First-principles data

Rb<sub>2</sub>TlPO<sub>4</sub> (Imm2) was studied in HSE06, where its calculated band gap equals 5.08 eV.